Calculations on the reaction O-SiHCl(OH)* + H2O → O-SiH(OH)2* + HCl (co-reactant's ligand exchange; following O-H* + SiHCl3 → O-SiHCl2* + HCl and then O-SiHCl2* + H2O → O-SiHCl(OH)* + HCl; the grafted Si is bonded to one O of the surface) on α-cristobalite SiO2(101) with 4.9 single silanols per nm² (1.63 nm² cell) with r2SCAN+rVV10 yield a final-state Si–O bond length (new bond) of 1.61 Å.